{"formula": "AlN", "case": "Hf substitutional on Al, charge -1, spin 1, about Cs symmetry, nucleus: Al with 4 N at 1.81 to 1.90 Å, 3.24 Å from the atom with the most spin, mean of 2 alike", "xc": "DFT-HSE06", "remark": "the ground state is unsure; the isotropic part lacks core polarization", "isotropic component of the aluminum-27 hyperfine interaction [MHz]": 38.1, "²⁷Al dipolar hyperfine coupling b (A∥ = a_iso + 2b) [MHz]": 1.64}
{"formula": "HfSiO4", "sg": "I41/amd", "case": "Al on Si's site next to Al on Si's site, charge -1, spin 1/2, about Cs symmetry, nucleus: Al with 4 O at 1.72 to 1.73 Å, part of the defect, 3.29 Å from the atom with the most spin", "xc": "DFT-HSE06", "remark": "this charge is never the stable one; the isotropic part lacks core polarization", "isotropic component of the aluminum-27 hyperfine interaction [MHz]": -3.17, "²⁷Al dipolar hyperfine coupling b (A∥ = a_iso + 2b) [MHz]": 0.41}
{"formula": "alpha-Al2O3", "sg": "R-3c", "case": "Ca on Al's site next to a vacancy of Al, charge -3, spin 1/2, about C1 symmetry, nucleus: Al with 6 O at 1.83 to 1.97 Å, part of the defect, 3.7 Å from the atom with the most spin", "xc": "r²SCAN on HSE06 geometries", "remark": "the isotropic part lacks core polarization", "isotropic component of the aluminum-27 hyperfine interaction [MHz]": -0.11, "²⁷Al dipolar hyperfine coupling b (A∥ = a_iso + 2b) [MHz]": 0.31}
{"formula": "cubic diamond (C)", "case": "complex of substitutional S and substitutional Al, charge 0, spin 1/2, about Cs symmetry, nucleus: Al with 6 C at 1.74 to 2.33 Å and 1 S at 2.01 Å, part of the defect, 2.01 Å from the atom with the most spin", "xc": "DD-PBE0 on HSE06 geometries", "remark": "the isotropic part lacks core polarization", "isotropic component of the aluminum-27 hyperfine interaction [MHz]": 3.51, "²⁷Al dipolar hyperfine coupling b (A∥ = a_iso + 2b) [MHz]": -0.34}
{"formula": "quartz (SiO2)", "sg": "P3_221, trigonal", "case": "complex of a Hf substitutional on Si and an Al substitutional on Si, charge 0, spin 1/2, about C1 symmetry, nucleus: Al with 4 O at 1.68 to 1.79 Å, part of the defect, 1.79 Å from the atom with the most spin", "xc": "DFT-HSE06", "remark": "HSE06, which gave the structure, may spread the hole too far; the isotropic part lacks core polarization", "isotropic component of the aluminum-27 hyperfine interaction [MHz]": -28.2, "²⁷Al dipolar hyperfine coupling b (A∥ = a_iso + 2b) [MHz]": 0.66}
{"formula": "HfZrO4", "sg": "Pc", "case": "Al on Hf's site next to interstitial H, polar orthorhombic phase, Hf and Zr in alternate (001) planes, charge -1, spin 1/2, about C1 symmetry, nucleus: Al with 6 O at 1.88 to 2.04 Å, part of the defect, 3.96 Å from the atom with the most spin", "xc": "DFT-HSE06", "remark": "this charge is never the stable one; the isotropic part lacks core polarization", "isotropic component of the aluminum-27 hyperfine interaction [MHz]": 0.23, "²⁷Al dipolar hyperfine coupling b (A∥ = a_iso + 2b) [MHz]": 0.19}
{"formula": "anatase (TiO2)", "case": "complex of a N substitutional on O and an Al substitutional on Ti, charge +1, spin 1/2, about Cs symmetry, nucleus: Al with 4 O at 1.77 to 1.89 Å and 1 N at 1.88 Å, part of the defect, 1.88 Å from the atom with the most spin", "xc": "DD-PBE0 on HSE06 geometries", "remark": "the isotropic part lacks core polarization", "isotropic component of the aluminum-27 hyperfine interaction [MHz]": -21.7, "²⁷Al dipolar hyperfine coupling b (A∥ = a_iso + 2b) [MHz]": 0.79}